hexagonal AlCaAsO (11-20) in P6_3mc, 3.9 Å thick film / SevenNet-l3i5 (machine-learned potential) / surface energy 0.62 J/m²